According to r²SCAN+U, TaTiCa<sub>2</sub>O<sub>6</sub> in C2/m (remark: without LO-TO splitting) has a highest phonon wavenumber at q = 0 (without LO–TO splitting) of 812 cm⁻¹.

According to r²SCAN, KLaO2 in R-3m (remark: without LO-TO splitting) has a highest phonon wavenumber at q = 0 (without LO–TO splitting) of 419 cm⁻¹.

At the r²SCAN level, MnP-type RhSb (remark: without LO-TO splitting) shows a highest phonon wavenumber at q = 0 (without LO–TO splitting) of 216 cm⁻¹.

At the r²SCAN level, BaF in Fddd (remark: without LO-TO splitting) shows a highest phonon wavenumber at q = 0 (without LO–TO splitting) of 252 cm⁻¹.